We ran DFT-LDA on a sheet of ZrNBr (+1% biaxial strain in its plane) and found that its average distance from each atom to its closest neighbor is 2.331 Å, its geometric thickness (center to center of the outermost atoms) is 5.827 Å, its smallest first-neighbour distance of bromine is 2.732 Å and its maximum first-shell bond length around bromine is 2.732 Å.